clean AlN(10-10), neutral Sn atom on Al's site, 1.23 nm² cell
functional: r²SCAN+rVV10
remark: the reference's carrier lies at the surface, so it depends on that one's depth
average Sn–host bond length in the topmost atomic layer: 2.10 Å
d_mean of the Sn–host bonds, Sn in the 2nd atomic layer: 2.05 Å
mean distance from Sn in the third atomic layer to its bonded host neighbours: 2.05 Å
average bond length between Sn and its host neighbors in the fourth atomic layer: 2.03 Å
average bond length between a Sn atom in the sixth atomic layer and its host neighbors: 2.03 Å